Calculated properties

- SrNiMnGe2 (No. 119): MACE-MPA-0 (machine-learned potential) lowest optical phonon frequency at Γ (imaginary shown as negative) 83.56 cm-1
- PdWS2Se2 (No. 164): HSE06 hybrid DFT mean density of states in a window of roughly ±0.2 eV centred on EF 0.193 states/eV per atom
- AgHgPS4 (No. 82): AM05 ΔEf -0.18 eV atom⁻¹
- TaZrW2C3 (No. 160): DFT (PBEsol) volume per atom 12.1 A^3/atom
- TiMoCN (R3m), at 3 GPa: PET-MAD-S 1.6 (machine-learned potential) volume per atom 9.9 A^3/atom
- AuCu (No. 221), under biaxial strain of +2.4% in the (001) plane, other dimensions fixed: AM05 calculated Eg 0.00 eV
- GdCuF6 (R-3m): r²SCAN0 net spin moment 1.12 μ_B/atom
- La3CuZrS7 (P63), +1.2% biaxial strain in the (10-10) plane: PET-MAD-S 1.6 (machine-learned potential) (remark: doubtful) strain-induced change in total energy 1.665 meV atom⁻¹, mean in-plane stress σ∥ (positive = tensile) 0.882 GPa
- La2Hf2SiO9 (No. 12): GW (G0W0@r²SCAN) calculated Eg 6.67 eV
- ordered BaCuP0.5As0.5 (No. 187): WC+SOC mean density of states in a window of roughly ±0.2 eV centred on EF 0.148 states/eV per atom
- SrPr2Sc2O7 (No. 139): DFT (PBEsol) net spin moment 0.33 μ_B/atom
- ordered Ga2S1.5SeTe0.5 (No. 8): r²SCAN+D3(BJ) (remark: doubtful: it includes the strain energy of another functional's geometry) ΔEf -0.57 eV atom⁻¹